Simulation summary

[DFT (PBEsol)] TaNb₄Se₂S₂ (C2/m, monoclinic): D(E) averaged from about 0.4 eV below to about 0.4 eV above E_F = 0.511 states/eV per atom
[DFT (PBEsol)] Ir4SeO7 (R-3), close pair: D(E) averaged from about 0.4 eV below to about 0.4 eV above E_F = 0.572 states/eV per atom, pair interaction energy (negative = attractive) = -1.467 eV
[DFT (r2SCAN)] PdCuAl2 (P4/mmm), neutral Cu-on-Al antisite, 32-atom cell: D(E) averaged from about 0.4 eV below to about 0.4 eV above E_F = 0.213 states/eV per atom
[DFT (r2SCAN)] CrZn₆ (I4/mmm, tetragonal): D(E) averaged from about 0.4 eV below to about 0.4 eV above E_F = 0.340 states/eV per atom, maximum atom-resolved spin moment = 2.957 μ_B